First-principles data

Within r2SCAN meta-GGA, Al2 Hf1 Ni1 in P4/mmm, #123 is found to have a hyperbolic bandwidth of 0.00 eV and a mean imaginary part of the interband dielectric function from 800 to 2500 nm of 32.
Within r2SCAN meta-GGA, AgAu7Ga2Sn2 in I4/mmm is found to have a hyperbolic bandwidth of 0.00 eV and a mean imaginary part of the interband dielectric function from 800 to 2500 nm of 61.